DFT results

formula  symmetry  system  functional  ground-state Bader charge of Hf [e]  Hf Bader charge variation ΔQ with respect to the perfect lattice [e]
monoclinic hafnia  #14  Nb$_\text{Hf}$, charge +1, atom: Hf with 7 O at 2.04 to 2.22 Å, 3.9 Å from the defect  r²SCAN  2.66  0.01